{"compound": "LaZrC", "space_group": "Pmmn", "method": "DFT-HSE06", "calculated band gap [eV]": 0.00}
{"compound": "NbIrIn", "space_group": "P-62m", "method": "DFT-HSE06", "calculated band gap [eV]": 0.00}